Computed values

* Mo3Si (space group Pm-3n, cubic): r2SCAN average Bader charge of Mo 0.20 e, average Bader charge of Si -0.61 e
* otherwise hydrogen-terminated 4H-SiC(000-1) surface with steps one bilayer high, reaction F* + H* → HF(g) (recombinative desorption) at an atom of a step's edge and the lower terrace's nearest (Si-F and C-H), 2.62 nm² slab cell: transition-state theory on rev-vdW-DF2//r2SCAN+rVV10 (remark: r2SCAN+rVV10 missed its lab check on barriers; a state with two lone dangling bonds may have a lower, spin-polarized form; the products lie above the transition state; the saddle may be that of another motion) decadic logarithm of the kinetic constant for passing over the barrier, k in s⁻¹, at 1100 °C -2.6, decadic logarithm of the kinetic constant for passing over the barrier, k in s⁻¹, at 1350 °C 0.0, decadic logarithm of the kinetic constant for passing over the barrier, k in s⁻¹, at 1600 °C 1.9